First-principles data

compound; space group; functional; remark; B0 [GPa]
Ti8SnGeN4O2; Imm2; MACE-MPA-0 (machine-learned potential); -; 163
K₂PtI₃Br; Amm2; MACE-MPA-0+D3(BJ) (machine-learned potential); -; 12
MgIn₂Se₂Te₂; C2; r2SCAN meta-GGA; -; 28
Zr3AuN; Pm-3m; PET-OMat-S (machine-learned potential); -; 158
Y₅Sc₃As₄P₄; C2/m; PET-OMAD-S (machine-learned potential); -; 90
Mg₄Pt₂PdAg; R3̄m; DFT (PBEsol); -; 109
Cu₄Al₄Te₃SeS₄; P1; PET-MAD-S 1.6+D3(BJ) (machine-learned potential); -; 70
SrMg₂Y; P4/mmm; MACE-MPA-0 (machine-learned potential); -; 29
WNi₄; C2/m; PET-OMat-S (machine-learned potential); doubtful; 206
MgCuAgI4; I-4; HSE06 hybrid DFT; -; 14
Mg₂Ga₂Al₃; C2/m; PET-MAD-S 1.6 (machine-learned potential); -; 63
BaLaPd₂P₂; P3̄m1; MACE-MPA-0 (machine-learned potential); -; 78
NiSbAs; Pmn21; MACE-MPA-0 (machine-learned potential); -; 103
Sc₂Ni₆Si; C2/m; DFT (PBEsol); -; 169
Na₂CdBr₂Cl₂; Cmmm; vdW-DF-C09; -; 20
Cu₃Ag₄AuAl; Cm; PET-OMat-S (machine-learned potential); -; 107
Cs₂LiAgBr₂Cl₂; Pmm2; DFT (PBEsol); -; 18
NaCl-type scandium monosulfide; -; PET-OMat-S (machine-learned potential); -; 97
Ru₂SnPb₃; Fmm2; HSE06 hybrid DFT; -; 113
LaIrIn₄; Pmma; DFT (PBEsol); -; 87
Ta3TiCo12; Immm; DFT (PBEsol); -; 233
Ba₂Ir₂Al₇In; P2/m; DFT (PBEsol); -; 60
LaV₆Sn₆; P6/mmm; r2SCAN meta-GGA; -; 125
Cu₂CdIn₂Se₅; Cm; SevenNet-l3i5 (machine-learned potential); -; 52
Pt2Fe3Si2; C2/m; r2SCAN meta-GGA; -; 177
MoTlOCl₄; C2; rVV10; -; 21
BaGe₂Sb₂; C2/m; r2SCAN meta-GGA; -; 39
MgAgInSe2S; Cm; DFT (PBEsol); -; 54
KAlSeTe; I2₁2₁2₁; r2SCAN meta-GGA; -; 25
V4AuAsN2; P-6m2; PET-MAD-S 1.6 (machine-learned potential); -; 180
CaMg5AlIn; C2/c; DFT (PBEsol); -; 39
YAuSi; P-6m2; SevenNet-0 (machine-learned potential); -; 98